First-principles data

Q: What does HISS give for the (11-20) surface of ClHNiO (P63mc) (8.3 Å film)?
A: The calculated band gap is 5.1 eV.

Task: estimate the HSE06 result for the (10-10) surface of AuBi2Ni (P-3m1) (3.8 Å film).
Answer: calculated band gap 0.0 eV

Task: estimate the WC result for the (100) surface of Ag2W5 (C2/m) (9.2 Å film).
Answer: calculated band gap 0.0 eV

Q: What does BEEF-vdW give for the (100) surface of BiTi2 (I4/mmm) (8.1 Å film)?
A: The calculated band gap is 0.0 eV.

Task: estimate the PBEsol result for the (10-10) surface of RhCoPt2 (R-3m) (7.8 Å film).
Answer: calculated band gap 0.0 eV

Q: What does HISS give for N6S2TeZr6 (P-31m)?
A: The calculated band gap is 1.5 eV.

Task: estimate the N12-SX result for CsHgTlCl6 (P312).
Answer: calculated band gap 3.2 eV

Q: What does HSEsol give for the (100) surface of NbNi2 (Cmcm) (7.8 Å film)?
A: The calculated band gap is 0.0 eV.

Q: What does HSE06 give for the (010) surface of As6Ca3HfSc2 (C2/m) (5.9 Å film)?
A: The calculated band gap is 0.0 eV.

Q: What does HSE06 give for Ba2S3Sr (P-3m1)?
A: The calculated band gap is 3.2 eV.

Q: What does HSE12 give for CaLaPTe (R3m)?
A: The calculated band gap is 1.6 eV.

Task: estimate the rVV10 result for LaRh4Sn6 (I-42m).
Answer: calculated band gap 0.0 eV

Q: What does r²SCAN give for IrRuScZr (F-43m)?
A: The calculated band gap is 0.0 eV.

Measurements on bulk ZnO (P63mc) find a band gap of 3.34 eV.
Q: What does HSE06 give for the (100) surface of zinc(II) oxide (Pnma) (19.8 Å film)?
A: The calculated band gap is 2.5 eV.

Q: What does HSE06 give for the (110) surface of Al5Ir4Pt (P4/mmm) (6.2 Å film)?
A: The calculated band gap is 0.0 eV.

Q: What does r²SCAN give for the (110) surface of MnTi2Zr (P4/mmm) (8.5 Å film)?
A: The calculated band gap is 0.0 eV.

Experimentally, Lu2O3 (cubic, Ia-3) has a band gap of 5.8 eV.
Task: estimate the HSE03 result for lutetium(III) oxide (R-3c).
Answer: calculated band gap 5.6 eV

Q: What does r²SCAN give for InAsS3Se (P1)?
A: The calculated band gap is 1.9 eV.

Q: What does r²SCAN give for a (110) thin film of AuBiPd2 (about 9 Å thick, with Cu for the outermost Au)?
A: The calculated band gap is 0.0 eV.

Q: What does HSE06 give for the (110) surface of BaGeAs2 (I-42d) (15.8 Å film)?
A: The calculated band gap is 1.1 eV.

Q: What does vdW-DF-cx give for the (110) surface of CaLa2Mg (P4mm) (13.0 Å film)?
A: The calculated band gap is 0.0 eV.

Task: estimate the PBEsol+DMFT result for the (11-20) surface of AgAlCo2 (P3m1) (4.0 Å film).
Answer: calculated band gap 0.0 eV

Q: What does HSE06 give for the (110) surface of AlAs3In2 (Cmc21) (4.1 Å film)?
A: The calculated band gap is 2.7 eV.

Q: What does mTASK give for selenium(IV) oxide (Pmc21)?
A: The calculated band gap is 4.9 eV.